Calculated properties

Within r²SCAN+D3(BJ), monoclinic C28H20N2O2S2 (P21/c) (under 2 GPa) is found to have a longest distance from C to its first shell of neighbours of 1.509 Å and a change in volume of -10.11 %.
triclinic C9H8BrNO (P-1) was studied in r²SCAN+D3(BJ), where its longest distance from C to its first shell of neighbours equals 1.503 Å.
C34H44 (P-1) (at 1 GPa) was studied in HSE06+D3, where its longest distance from C to its first shell of neighbours equals 1.499 Å and its change in volume equals -6.772 %.
Within r²SCAN+rVV10, monoclinic C5FeSe5 (C2/c) ((100) plane strained biaxially by +1%) is found to have a longest distance from C to its first shell of neighbours of 1.787 Å.
Within r2SCAN meta-GGA, monoclinic Zr6CN4O (C2) ((001) plane strained biaxially by -3%) is found to have a longest distance from C to its first shell of neighbours of 2.256 Å and a strain normal to the (001) plane of 2.387 %.
monoclinic C14H24Si2 (C2/m) (under 2 GPa) was studied in HSE06+D3, where its longest distance from C to its first shell of neighbours equals 1.216 Å.
monoclinic benzene (C6H6) (P21/c) (under 3 GPa) was studied in HSE06+D3, where its longest distance from C to its first shell of neighbours equals 1.081 Å and its change in volume equals -17.32 %.
Within HSE06+D3, triclinic C5H6N2O4 (P-1) is found to have a longest distance from C to its first shell of neighbours of 1.312 Å.
triclinic C4H12I4N2 (P-1) was studied in HSE06 hybrid DFT, where its longest distance from C to its first shell of neighbours equals 1.091 Å.
Within rVV10, C17H15NO4 (P1) (+2% biaxial strain in the (001) plane, other dimensions held) (remark: doubtful: the result may have an error that comes from the set-up or the analysis) is found to have a longest distance from C to its first shell of neighbours of 1.522 Å.
Within HSE06+D3, monoclinic C7H4BrNO (P21) (under 4 GPa) is found to have a longest distance from C to its first shell of neighbours of 1.427 Å and a change in volume of -18.50 %.
Within r²SCAN+rVV10, triclinic C10H14O4Pt (P-1) (under 1.5 GPa) is found to have a longest distance from C to its first shell of neighbours of 1.493 Å and a change in volume of -8.075 %.
Within r²SCAN+D3(BJ), phenanthrene (C14H10) (under 1.5 GPa) is found to have a longest distance from C to its first shell of neighbours of 1.446 Å and a change in volume of -9.067 %.
C2H2Cl4 (P21/c) (at 1.5 GPa) was studied in r²SCAN+D3(BJ), where its longest distance from C to its first shell of neighbours equals 1.088 Å and its change in volume equals -10.08 %.
Within HSE06+D3, triclinic C20H16 (P-1) (under 1.5 GPa) is found to have a longest distance from C to its first shell of neighbours of 1.499 Å and a change in volume of -9.116 %.
C10F8 (P21/c) (+2.4% uniaxial strain along [010]) was studied in rVV10, where its longest distance from C to its first shell of neighbours equals 1.446 Å and its mean transverse strain equals -1.058 %.
Within HSE06+D3, monoclinic CBr3F3Ge (C2/m) (under 4 GPa) is found to have a longest distance from C to its first shell of neighbours of 1.349 Å and a change in volume of -24.61 %.
orthorhombic carbon dioxide (CO2) (Pbcn) (under 4 GPa) was studied in HSE06+D3, where its longest distance from C to its first shell of neighbours equals 1.160 Å and its change in volume equals -22.74 %.
Within DFT (PBEsol), orthorhombic manganese carbide Mn2C (Pnnm) (+1.6% axial strain in the [010] direction) is found to have a longest distance from C to its first shell of neighbours of 1.942 Å and a mean transverse strain of -0.439 %.
orthorhombic dichromium carbide (Cr2C) (Fddd) ((001) plane strained biaxially by -3%) was studied in r2SCAN meta-GGA, where its longest distance from C to its first shell of neighbours equals 2.158 Å and its strain normal to the (001) plane equals 2.252 %.
α-tetrathiafulvalene (C6H4S4) (P21/c) (at 8 GPa) was studied in r²SCAN+D3(BJ), where its longest distance from C to its first shell of neighbours equals 1.342 Å and its change in volume equals -22.50 %.
orthorhombic carbon bisulfide (CS2) (Pbcn) (under 2 GPa) was studied in HSE06+D3, where its longest distance from C to its first shell of neighbours equals 1.539 Å and its change in volume equals -23.59 %.
orthorhombic C2Cl4N3P (Cmcm) was studied in HSE06+D3, where its longest distance from C to its first shell of neighbours equals 1.332 Å.
orthorhombic zirconium vanadium carbide ZrV2C (Cmcm) ((010) plane strained biaxially by +2.4%) was studied in r2SCAN meta-GGA, where its longest distance from C to its first shell of neighbours equals 2.573 Å and its strain normal to the (010) plane equals -1.644 %.